Calculated properties

| Formula | Space group | Theory | Result |
|---|---|---|---|
| IrCoHf2Zr2Si4 | C222 | PBEsol | bulk modulus K 161 GPa |
| Sc2AsPSe8 | C2 | HSE06+D3(BJ) | ΔHf -0.73 eV per atom |